First-principles data

rev-vdW-DF2 predicts that splitting of chemisorbed C2H5 into adsorbed C2H4 and a hydrogen adatom on Si-terminated TaSi2(10-12) has a TS C···H distance (bond cleavage) of 1.64 Å, a ν‡ (magnitude of the imaginary frequency, fixed slab) of 1028 cm^-1, a total net Bader charge of the adsorbed species in the TS geometry of -1.02 e and a ZPVE correction to the forward barrier height of -0.14 eV. HSE06 on r2SCAN geometries predicts that a Ga atom (bonded to 4 O; 2.95 Å from the defect) at interstitial H (charge -1; as a hydroxyl; nearest metals Zn at 2.5 Å, In at 2.7 Å, Ga at 2.9 Å, In at 3.0 Å and In at 3.0 Å) in amorphous InGaZnO4 (cooled at 270 K/ps) (remark: such values missed their lab check; a learned potential made the glass; it may ionize in a larger cell; metals trap two of the electrons, and in HSE06 such forms are almost never as stable as charge +1) has a ⁷¹Ga quadrupolar coupling constant C_Q of 19.0 MHz. RPBE//r2SCAN+rVV10 predicts that the reaction NMe3 → C3H8N* + H* (by C-H scission; NMe3 = trimethylamine) on clean Mo(110) (1.12 nm² surface unit cell) (remark: r2SCAN+rVV10 missed its lab check on barriers) has an energy barrier with respect to the adsorbed state of 0.74 eV and a transition-state energy referenced to the reactants at infinite separation of 0.62 eV. LAK on r2SCAN geometries gives an H atom (of a hydroxyl; nearest O at 1.010 and 1.67 Å; its O has Ga at 1.89 Å (which has 4 O), In at 2.16 Å (6 O)) at interstitial H (charge -1; as a hydroxyl; nearest metals Ga at 2.4 Å, Ga at 2.5 Å, In at 2.6 Å, Zn at 3.0 Å and In at 3.1 Å) in amorphous In-Ga-Zn-O (In:Ga:Zn = 5:1:3) (remark: such values missed their lab check, which had only other elements; a learned potential made the glass; it may ionize in a larger cell; metals trap two of the electrons, and in HSE06 such forms are almost never as stable as charge +1; includes a lasting rearrangement of the glass) a C_Q(²H) of 0.167 MHz and a quadrupolar asymmetry parameter ηQ of 0.14. r2SCAN-D4//ωB97X-D3(BJ) gives the gas-phase dissociative ionization e⁻ + GaMe2(OtBu) → GaMe2 + OtBu⁺ (rearranged) + 2 e⁻ (remark: not checked against measurements) a thermodynamic threshold (T = 0 K) of 9.85 eV. DFT-PBEsol predicts that Y-doped wurtzite Al0.67Sc0.33N with Y on 8.33% of cation sites ((0001) film, equibiaxial strain -3%, one SQS realization, cell contents Al28Sc16Y4N48) (remark: not checked against measurements) has a c-axis longitudinal acoustic velocity with piezoelectric stiffening of 8.48 km s⁻¹. PBE0-D3(BJ) gives the gas-phase reaction YCp2(NMe2) → YCp2 + NMe2 a r(Y-N), leaving ligand, reactant geometry of 2.178 Å, a cumulative Wiberg-Mayer bond order of the leaving ligand to the remaining fragment of 0.90, a compliance-based force constant of the bond that breaks of 211 N/m, a Σq_Bader over the atoms of the leaving ligand, reactant state of -0.68 e and a vertical electronic dissociation energy (unrelaxed fragments) of 352 kJ mol⁻¹. RPBE//rev-vdW-DF2 gives the reaction cyclo[C(CHCH2)CHCHCHCHCH]* → cyclo[C(CHCH)CHCHCHCHCH]* + H* on Ru(10-15) an Ea from the adsorbed reactant of 0.88 eV and an ETS relative to the gas-phase reactant of -0.97 eV. r2SCAN+rVV10 predicts that the reaction Y-O-H* + HfCl4 → Y-O-HfCl3* + HCl (next cycle's ligand exchange; following O-H* + YCp3 → O-Y(C5H5)2* + CpH and then O-Y(C5H5)2* + H2O → O-Y(C5H5)(OH)* + CpH and then O-Y(C5H5)(OH)* + H2O → O-Y(OH)2* + CpH; the grafted Y is bonded to three O and one OH of the surface) on α-cristobalite SiO2(101) with single silanols (one OH per surface Si) at 4.9 per nm² (surface cell area 1.63 nm²) (remark: this method missed its lab check on barriers; a surface group had already gained or lost an atom, unlike in the equation; no saddle was found; the starting fragment isn't quite the equation's) has an activation energy with respect to the adsorbed reactant of 1.96 eV. ωB97M-V//ωB97X-D3(BJ) gives gaseous SnCl2(CO) (name: carbonyldichlorotin) a contribution of tin 5p atomic orbitals to the molecular orbital holding the excess electron in the dissociated anion of 88 %, a contribution of chlorine 3p atomic orbitals to the molecular orbital holding the excess electron in the dissociated anion of 10 % and a r.m.s. radius of the captured electron's orbital in the anion after dissociation of 2.1 Å. PBE0-D3(BJ)//ωB97X-D3(BJ) gives gaseous SiCl2(NMe2)2 (name: dichlorobis(dimethylamino)silane) (remark: not checked against measurements; the ion is at best metastable) an E(neutral) − E(anion) at the anion's equilibrium geometry of 1.98 eV. RPBE + defect scattering theory predicts that off-center Cl on the Al site in trigonal Cu2Al3 (P-3m1, No. 164) (Al 1a site) (remark: not checked against measurements) has a Δρ0,avg/c in the dilute limit of 25.7 μΩ cm per at.%. ωB97X-D3(BJ) gives gaseous SeOF2⁺ (doublet, cation of: difluorooxoselenium) a harmonic normal-mode frequency no. 1 of 6 counted from the lowest of 242 cm^-1, a harmonic normal-mode frequency no. 2 of 6 counted from the lowest of 285 cm^-1, a harmonic normal-mode frequency no. 3 of 6 counted from the lowest of 331 cm^-1, a harmonic normal-mode frequency no. 4 of 6 counted from the lowest of 743 cm^-1, a harmonic normal-mode frequency no. 5 of 6 counted from the lowest of 805 cm^-1 and a harmonic normal-mode frequency no. 6 of 6 counted from the lowest of 820 cm^-1. LAK + Boltzmann transport with a constant relaxation time predicts that Y2C3 (I-43d) (r2SCAN structure) (remark: the same calculation in r2SCAN missed its lab check on Hall coefficients for a constant mean free path) has an ordinary RH (295 K, B → 0) of 23.1 ×10⁻¹⁰ m³/C. DFT-HSE06 gives a Mg_C center in cubic carbon (Fd-3m, No. 227) (lowest-energy structure taken separately for each charge) a lowest eigenvalue of the elastic dipole tensor in charge state 0 (positive for lattice expansion) of 28.1 eV, a middle principal value of the elastic dipole tensor Pij at q = 0 (positive = expands the crystal) of 29.3 eV and a maximum eigenvalue of the elastic dipole tensor Pij for q = 0 (positive = expansive) of 35.9 eV. optB88-vdW//rev-vdW-DF2 gives the reaction Ti(N(CH3)2)3(Cp)* → Ti(N(CH3)2)2(Cp)* + N(CH3)2* on N/Ti-terminated TiN(100) (remark: the same calculation in rev-vdW-DF2 missed its lab check) an Ea from the adsorbed reactant of 1.00 eV and an ETS relative to the gas-phase reactant of -0.13 eV. HSE06 (partly with r2SCAN force constants) + T-matrix and Boltzmann transport predicts that a Sb_In center in zinc-blende indium phosphide (F-43m, No. 216) (+2 charge state, 1 × 10²⁰ defects per cm³, at 300 K within the relaxation time approximation, excluding scattering by free carriers) (remark: the same calculation in r2SCAN missed its lab check on dopants that give free carriers; the defect's scattering is probably a little low) has a frequency at which the cumulative κL reaches 50% of its total of 1.4 THz and a phonon mean free path at 50% cumulative thermal conductivity of 710 nm. DFT-HSE06 gives a W_i center in 4H-silicon carbide (spin magnetic moments of 1 and 0 μB in charge states +1 and 0, respectively) (remark: such values missed their lab check) a structural relaxation energy of the q = +1 state from the atomic positions of the q = 0 state of 0.43 eV, a Huang–Rhys S of the final charge state +1 after a vertical transition at the geometry of charge state 0 of 10, a ħΩ (charge +1, +1/0 configuration coordinate) of 37 meV, a structural relaxation energy of the q = 0 state from the atomic positions of the q = +1 state of 0.41 eV, a Huang–Rhys S of the final charge state 0 after a vertical transition at the geometry of charge state +1 of 8.4 and a ħΩ (charge 0, +1/0 configuration coordinate) of 41 meV. optB88-vdW//rev-vdW-DF2 gives the reaction NiCl2* + SiH3* → NiCl* + SiH3Cl* on Si-terminated NiSi2(111) (remark: the same calculation in rev-vdW-DF2 missed its lab check; the saddle is only one stage's, and another may be higher; DFT didn't follow the whole path) an activation energy relative to the separately adsorbed reactants of 0.82 eV. ωB97X-D3(BJ) predicts that gaseous StBu⁺ (singlet, rearranged, cation of: tert-butanethiyl radical) has a charge on the S atom from Hirshfeld population analysis (HPA) of 0.29 e. PBEsol ΔSCF on r2SCAN geometries gives P on N's site next to interstitial F in wurtzite GaN (P63mc) (charge +3, atom: F with 3 Ga at 1.93 to 2.21 Å and 1 P at 2.44 Å, part of the defect) (remark: such values missed their lab check, which had only other elements) a F 1s core-level binding energy shift relative to substitutional F on the N site in charge state +2 of -0.47 eV. HSE06 ΔSCF on r2SCAN+rVV10 geometries gives a surface Al atom (bonded to 3 O, and to F of the adsorbate; 0.3 Å above the adsorbate-free surface's top heavy atom) beside intact adsorbed MoF6 on clean α-Al2O3(0001) (adsorbed at an areal density of 0.73/nm²) (remark: its lab check passed, but had no case like this; partly dissociated, with a bond stretched by over 18%; its calibration, in a metal, may not carry over; at best metastable, as a reacted form is lower; a bond of the surface opens) an Al 2p3/2 BE (vs. E_vac of the adsorbate-free surface, one-point calibration to experiment) of 78.62 eV. ωB97X-D3(BJ) gives gaseous SF2Cl (name: chlorodifluorosulfur) a harmonic normal-mode frequency no. 1 of 6 counted from the lowest of 184 cm^-1, a harmonic normal-mode frequency no. 2 of 6 counted from the lowest of 266 cm^-1, a harmonic normal-mode frequency no. 3 of 6 counted from the lowest of 380 cm^-1, a harmonic normal-mode frequency no. 4 of 6 counted from the lowest of 433 cm^-1, a harmonic normal-mode frequency no. 5 of 6 counted from the lowest of 654 cm^-1 and a harmonic normal-mode frequency no. 6 of 6 counted from the lowest of 854 cm^-1. ωB97M-V/SMD//B3LYP-D4 with no outer waters gives the neutral complex [Ce(C6H4O2)(OH)(H2O)4] in water (distorted pentagonal bipyramidal, doublet, ligand bound by 2 phenolic O; ligand, in any protonation state: catecholate) a highest occupied orbital eigenvalue εH of -7.169 eV, a LUMO energy level (E_LUMO, potentially a diffuse state) of 0.424 eV, a solvation energy ΔE_solv in implicit solvent of -255.2 kJ mol⁻¹ and a dipole moment of 18.12 D.